Simulation summary

We ran PBEsol on HSE06 geometries on a Si vacancy (charge -1; spin moment 1 μB; 3.5 Å into the Si0.5Ge0.5 from the interface; nearest its centre are Si at 2.0 Å, Ge at 2.0 Å and Ge at 2.1 Å) in a stack of Si0.5Ge0.5 biaxially strained to match the underlying Si(001) substrate (remark: atoms' shifts narrowly missed their lab check; one small model of the interface) and found that its initial-state Si 2p binding-energy shift caused by the defect (one atom 2.0 Å from the defect's centre) is 0.33 eV, its initial-state Ge 2p binding-energy shift caused by the defect (one atom 2.0 Å from the defect's centre) is -0.11 eV, its initial-state Ge 2p binding-energy shift caused by the defect (one atom 2.1 Å from the defect's centre) is -0.55 eV, its initial-state Si 2p binding-energy shift caused by the defect (one atom 2.1 Å from the defect's centre) is -0.24 eV, its initial-state Si 2p binding-energy shift caused by the defect (one atom 3.5 Å from the defect's centre) is 0.14 eV and its initial-state Ge 2p binding-energy shift caused by the defect (one atom 3.6 Å from the defect's centre) is -0.07 eV.
When a Si vacancy (charge 0; 0.4 Å into the Si from the interface; nearest its centre are O at 2.0 Å, Si at 2.1 Å and Si at 2.2 Å) in a stack of HfO2 on Si(001) is calculated with PBEsol on HSE06 geometries (remark: atoms' shifts narrowly missed their lab check; one small model of the interface), the initial-state Si 2p binding-energy shift caused by the defect (one atom 3.5 Å from the defect's centre) is -0.10 eV, the initial-state Si 2p binding-energy shift caused by the defect (one atom 3.7 Å from the defect's centre, the lower in value of 2 sorts there) is -0.05 eV, the initial-state Si 2p binding-energy shift caused by the defect (one atom 3.7 Å from the defect's centre, the higher in value of 2 sorts there) is 0.26 eV, the initial-state Hf 4f binding-energy shift caused by the defect (one atom 3.7 Å from the defect's centre) is 0.41 eV, the initial-state O 1s binding-energy shift caused by the defect (one atom 3.8 Å from the defect's centre) is 0.04 eV and the initial-state Si 2p binding-energy shift caused by the defect (mean over 2 atoms 3.9 Å from the defect's centre, the lower in value of 2 sorts there) is -0.01 eV.